First-principles data

Crystal & Space group & Method & ΔHf [eV atom⁻¹] & measured \\
\hline
LaTe2 & Pnma & PBE & -1.3 & - \\
Sr₄SbI₅ & Cmmm & r2SCAN+rVV10 & -1.8 & - \\
BiYO₂Br₂ & P4mm & r2SCAN+rVV10 & -2.3 & - \\
RbLiBe2O3 & Cmcm & r2SCAN+rVV10 & -2.4 & - \\
LiBiS2 & P2/m & PBE & -0.7 & - \\
Fe₂TlKO₄ & R3̄ & r2SCAN+U & -1.6 & - \\
Mg₂PoTe & Pbam & r2SCAN+rVV10 & -0.9 & - \\
TlSO₂Br & Pmmn & r2SCAN+rVV10 & -1.0 & - \\
Rb₃Sb₂Br₉ & P3̄m1 & r2SCAN+rVV10 & -1.3 & - \\
Zr₂ScBr₂Cl₅ & P1 & r2SCAN+rVV10 & -2.1 & - \\
Ni₂O₃ & R3̄c & PBE & -0.8 & Ni2O3 (phase not stated): formation enthalpy = -487 kJ/mol (298 K) \\
NbFe₂NiO₆ & R3 & r2SCAN & -1.9 & - \\
ZnGeI₄ & Pm & r2SCAN+D4 & -0.5 & - \\
Fe₂O₅P & P1̄ & r2SCAN+U & -2.1 & - \\
Ru₄LaSrAs₄ & P4/mmm & r2SCAN & -0.8 & - \\
K₂FeSO₄F₂ & P1̄ & r2SCAN+U & -2.2 & - \\
SrH₂SO & P2₁/m & r2SCAN+rVV10 & -1.6 & - \\
LaScO3 & R3c & r2SCAN & -3.8 & - \\
Be₂Ir₂Ca & P4/nmm & r2SCAN & -0.4 & - \\
PdSe2 & C2/m & r2SCAN+rVV10 & -0.2 & - \\
Cu₈Na₃Se₈ & P4/mmm & r2SCAN+rVV10 & -0.4 & - \\
Co₂TaZrH₆ & Amm2 & r2SCAN & -0.3 & - \\
PdLiNaH₄ & Pmmm & HSE06 & -0.3 & - \\
Au3P3H4 & I212121 & r2SCAN & -0.1 & - \\